According to r2SCAN ΔSCF on r2SCAN+rVV10 geometries, a surface Ge atom (bonded to 3 Ge, and to Mg of the adsorbate; 0.3 Å below the adsorbate-free surface's top heavy atom) beside intact adsorbed MgCp2 on clean Ge(100)-p(2×2) surface with asymmetric dimers (coverage 0.78 per nm²) (remark: its lab check passed, but had no case like this; partly dissociated, with a bond stretched by over 18%; a 3p hole stands in for the 3d one) has a core-level Ge 3d5/2 binding energy (from the vacuum level of the adsorbate-free surface, calibrated to one measured line) of 33.35 eV, a core-level Ge 3d5/2 binding-energy shift (relative to the substrate's own line) of -0.45 eV, an initial-state part of the Ge 3d5/2 shift (relative to the substrate's own line) of -0.50 eV and a final-state (screening) part of the Ge 3d5/2 shift (relative to the substrate's own line) of 0.05 eV.